{"compound": "Cu2O(100) model of the Cu native oxide, with 5.6 bridging OH sites per nm²", "system": "reaction Ru(chd)(CO)3 → Ru(chd)(CO)2* + CO (Ru(chd)(CO)3 = tricarbonyl(1,3-cyclohexadiene)ruthenium), surface cell area 1.43 nm², p = 10 Pa", "method": "transition-state theory on r2SCAN+rVV10", "remark": "this method missed its lab check on sticking probabilities", "Arrhenius activation energy Ea with the adsorbed state as initial state, T = 250 °C [eV]": 1.02, "log10 of the attempt frequency for reaction from the adsorbed state in s⁻¹ at 250 °C": 12.1, "log10 of the first-order rate constant for reaction of the adsorbed species, in s⁻¹, at 250 °C": 2.3, "log kb (base 10, backward reaction, s⁻¹) at 250 °C": 9.0, "log10 of the reaction probability per impingement at T = 250 °C": -9.4}
{"compound": "dissociation of adsorbed SiIN(CH3)2 into SiN(CH3)2* and I* on Si-terminated TaSi2(10-12)", "method": "harmonic transition-state theory on rev-vdW-DF2", "remark": "this method missed its lab check on barriers; the surface itself rearranges", "log10 kb (s⁻¹ per site, unit coverages) at 300 °C": 4.7}
{"compound": "AlMe3 adsorbed on bare NiSi(010), in the setting Pnma, whose b is the shortest axis", "system": "coverage 0.89 per nm², intact", "method": "r2SCAN+rVV10", "remark": "not checked against measurements; the thin slab distorts; the surface is metastable, as it has a lower form; at best metastable, as a reacted form is lower in r2SCAN+rVV10", "E_ads (vs. ½ Al2Me6) [eV]": -0.73}
{"compound": "the Σ41 (338)[1-10] symmetric tilt grain boundary in bcc Ta", "method": "RPBE", "remark": "the same calculation in r2SCAN missed its lab check; may depend on the cell's size", "grain boundary energy per unit area [J/m²]": 1.088}
{"compound": "single Fe atom on suspended single-layer 1T-PtSe2 with one V_Se in the top face", "method": "rev-vdW-DF2 on r2SCAN+rVV10 geometries", "remark": "the same calculation in r2SCAN+rVV10 missed its lab check", "maximum binding energy over all sites, relative to the free atom (positive = bound) [eV]": 4.26, "most favorable site energy, adatom on the perfect sheet as reference [eV]": -2.04}
{"compound": "the gas-phase reaction Ru(EtCp)(dmpd) + H2 → Ru(EtCp)H + Hdmpd", "system": "dmpd: 2,4-dimethylpentadienyl", "method": "r2SCAN-D4//PBE0-D3(BJ)", "remark": "not checked against measurements; the saddle lies below the separated products; oxidative addition wasn't searched", "enthalpy of activation at 298 K (one step, relative to separated reactants) [kJ/mol]": 163.8}
{"compound": "second transition state in the aqueous cleavage of the Zn-O bond of Zn(OH)(H2O)2-OIn(OH)2(H2O) (a cluster model of an oxide of In, Ga, Zn or Sn, such as IGZO or ITO) by HCl", "system": "3 further explicit waters, etchant at 1 mol/L, its parts already together, a path on which the metal first binds the new group; at this point: Zn-O breaks", "method": "ωB97M-V/SMD//B3LYP-D4", "intrinsic atomic orbital (IAO) charge on the Zn center [e]": 1.52, "intrinsic atomic orbital (IAO) charge of the departing oxygen [e]": -0.94}
{"compound": "solid W(iPr-guan)(C3H7N)Cl3 (C3H7N has SMILES CC(C)[N-2])", "system": "molecular crystal, space group P-1, 2 formula units per primitive cell, an ordered model of a disordered crystal", "method": "rev-vdW-DF2", "remark": "this method missed its lab check on differences between like compounds; this functional's sublimation energies depend on the pseudopotentials", "sublimation energy at 0 K without ZPE [kJ/mol]": 140.0, "ΔH_subl at 298 K (est., static energy less 2RT) [kJ/mol]": 135.0, "energy required to separate the crystal into isolated molecules frozen at their crystal geometry [kJ/mol]": 149.0, "molecular relaxation energy (gas-phase minimum minus isolated molecule at its crystal geometry) [kJ/mol]": -9.0}